DFT (r2SCAN) gives monoclinic CoFe$_{6}$ (space group No. 12) a resistivity–mean free path product along the worst axis of 11.2 ×10⁻¹⁶ Ω m² and a degree of spin polarization of the current of 61 %.
DFT (r2SCAN) predicts that monoclinic PtRhGe$_{2}$ (space group No. 11) has a resistivity–mean free path product along the worst axis of 54.4 ×10⁻¹⁶ Ω m².
DFT (r2SCAN) predicts that tetragonal Cu$_{3}$MgBa$_{2}$As$_{4}$ (space group No. 115) has a resistivity–mean free path product along the worst axis of 279 ×10⁻¹⁶ Ω m².
DFT (r2SCAN) predicts that CaZr3N4 (space group P63/mmc) has a resistivity–mean free path product along the worst axis of 27.9 ×10⁻¹⁶ Ω m².